{"compound": "NiCu3Ga2 intermetallic", "space_group": "P-3m1", "method": "DFT (PBEsol)", "mean density of states in a window of roughly ±0.2 eV centred on E_F [states/eV per atom]": 0.519, "polycrystalline shear modulus in the Voigt-Reuss-Hill approximation [GPa]": 35.35, "Young's modulus (Voigt–Reuss–Hill average) [GPa]": 97.73, "elastic stiffness c11 [GPa]": 175.4, "elastic stiffness c12 [GPa]": 130.2, "elastic stiffness c13 [GPa]": 95.15}
{"compound": "Hf3S5Te", "space_group": "R3", "method": "HSE06+D3", "calculated density [g cm⁻³]": 6.189, "average nearest-neighbor distance ⟨d_NN⟩ [Å]": 2.566, "cell length a [Å]": 6.348, "lattice parameter c [Å]": 18.99, "mean interatomic distance between sulfur and its 3 nearest neighbouring atoms [Å]": 2.532}